DFT results

RPBE predicts that Cl diffusion along the coincidence interface of Cu(111) with Ru(0001) (commensurate 13:12 supercell, rotated 16.1°, with Ru strained -2.7%/-2.7%) (remark: the same calculation in r2SCAN missed its lab check; an idealized interface) has a diffusion barrier of the Cl_CuV_Cu pair along [-101] of 1.35 eV, a diffusion barrier of the Cl_CuV_Cu pair along [1-21] of 1.35 eV, an E_m of the Cl interstitial/interstitialcy along [-101] of 0.88 eV and an E_m of the Cl interstitial/interstitialcy along [1-21] of 0.88 eV.